formula  space group  system  method  result  experiment
wurtzite AlN  P63mc  +3% biaxial strain in the (0001) plane  GW (G0W0 from LDA)  theoretical band-gap energy 5.22 eV  unstrained AlN (P63mc): band gap 6.28 eV
TiMo₂N₃  P-6m2  -  MACE-MPA-0 (machine-learned potential)  lowest optical-branch frequency at the BZ center (negative for an imaginary mode) 73.78 cm^-1  -